First-principles data

PET-MAD-S 1.6 (machine-learned potential) gives Sn-site Bi in La5Ir2Sn (Fmmm, #69) (1/4 substitution) an energy of substitution of -0.40 eV.

r2SCAN meta-GGA predicts that As-site Cl in cubic indium(III) arsenide (F-43m, #216) (1/16 substitution) (remark: doubtful) has an energy of substitution of 0.97 eV.

r²SCAN+rVV10 predicts that Se-site As in Pd2SeS3 (P21, #4) (1/4 substitution) has an energy of substitution of 0.08 eV.

r²SCAN+SOC gives W-site Ga in NbW2MoS8 (Imm2, #44) (1/4 substitution) (remark: doubtful: it includes the strain energy of another functional's geometry) an energy of substitution of 4.27 eV.

HSE06 hybrid DFT predicts that Bi-site Cd (8-fold site) in MgLa3Bi5 (P63/mcm, #193) (1/20 substitution) has an energy of substitution of 0.27 eV.

HSE06 hybrid DFT gives Ru-site W in Ru2Al3 (I4/mmm, #139) (1/10 substitution) an energy of substitution of 2.79 eV.

HSE06 hybrid DFT gives Ta substituting for W (site 1 of 2) in W2Ru3Ir3 (P-6m2) (1 in 6) an energy of substitution of -1.02 eV.

r2SCAN meta-GGA predicts that Mn substituting for Mg (13-fold site) in Mg6YAg4 (P-6m2) (1 in 18) has an energy of substitution of 0.65 eV.

r2SCAN meta-GGA gives Pd-site Cd in La2PdAgSb4 (P-4m2, #115) (1/4 substitution) an energy of substitution of 0.22 eV.

SevenNet-l3i5 (machine-learned potential) predicts that Pt substituting for B in cubic BAs (F-43m) (1 in 27) has an energy of substitution of 1.10 eV.

PET-OMat-S (machine-learned potential) predicts that W-site Cr in WRh3 (P63/mmc, #194) (1/6 substitution) has an energy of substitution of 0.77 eV.

r2SCAN meta-GGA gives Ta-site Zr in Mg2TaN3 (C2/m, #12) (1/6 substitution) an energy of substitution of 0.84 eV.

r2SCAN meta-GGA predicts that Pt-site Co in Pt2PdAl (P4/mbm, #127) (1/16 substitution) (remark: doubtful: it includes the strain energy of another functional's geometry) has an energy of substitution of 0.46 eV.

PBEsol+D3(BJ) gives Na-site Pb in RbNaS (P4/nmm, #129) (1/8 substitution) (remark: doubtful: it includes the strain energy of another functional's geometry) an energy of substitution of 3.06 eV.

vdW-DF3-opt2 predicts that La-site Ca in La2Cu2O5 (Pbam, #55) (1/8 substitution) (remark: doubtful: it includes the strain energy of another functional's geometry) has an energy of substitution of 1.88 eV.

HSE06 hybrid DFT gives Pd substituting for Ru in SrRu2P2 (I4/mmm) (1 in 10) an energy of substitution of 0.49 eV.